Simulation summary

* VCdBr4 (space group C2/m): HSE06+D3(BJ) lowest Γ-point phonon frequency excluding acoustic modes (imaginary reported as negative) 61.53 cm⁻¹
* tetragonal HfPd6Zn (space group P4/mmm): PBEsol lowest Γ-point phonon frequency excluding acoustic modes (imaginary reported as negative) 104.1 cm⁻¹